DFT results

Calculations on an O atom (bonded to 1 Ga and 2 Zn; 2.67 Å from the defect) at an O vacancy (charge 0; the missing O was bonded to 1 In, 1 Ga and 1 Zn; nearest metals Zn at 1.4 Å, Ga at 1.7 Å, In at 1.9 Å, Zn at 2.8 Å and Zn at 3.4 Å) in amorphous InGaZnO4 of low density (5.53 g/cm³) with HSE06 on r2SCAN geometries (remark: such values missed their lab check; a learned potential made the glass) yield a ¹⁷O NMR quadrupolar coupling parameter C_Q of 5.63 MHz.